Calculated properties

Mg3CdTe4 (P-4m2), V on Mg's site
functional: the study of a defect in HSE06 (in r2SCAN+rVV10's lattice)
defect's donor level by HSE06, below the conduction-band bottom: 1.82 eV
defect's deepest level by HSE06, from the nearer band edge: 0.95 eV